Computed values

Sr2Pt6BSb (R-3m, No. 166) | r2SCAN | 4d-projected local density of states at the Fermi level per eV per strontium atom: 0.16 | 5d-projected local density of states at the Fermi level per eV per platinum atom: 0.22 | 2p-projected local density of states at the Fermi level per eV per boron atom: 0.087 | 5s-projected local density of states at the Fermi level per eV per antimony atom: 0.020 | 5p-projected local density of states at the Fermi level per eV per antimony atom: 0.38
Li2RhIn (F-43m, No. 216) | r2SCAN | heat of formation: -0.4 eV per atom